Simulation summary

Y3Al5O12 garnet, iridium at the aluminum position, site 16a, first coordination shell 6 × O, average site–O distance 1.92 Å
functional: HSE06
shortest Ir–O bond length, q = -4: 2.01 angstrom
distance of the Ir atom from the lattice site, charge -4: 1.20 angstrom

tetragonal hafnium(IV) oxide, iridium at the hafnium position
functional: DD-RSH-CAM
remark: this charge state isn't settled
shortest Ir–O bond length, q = 0: 1.94 angstrom
distance of the Ir atom from the lattice site, charge 0: 0.34 angstrom
shortest Ir–O bond length, q = -1: 2.03 angstrom
distance of the Ir atom from the lattice site, charge -1: 0.38 angstrom
shortest Ir–O bond length, q = -3: 2.00 angstrom
distance of the Ir atom from the lattice site, charge -3: 1.20 angstrom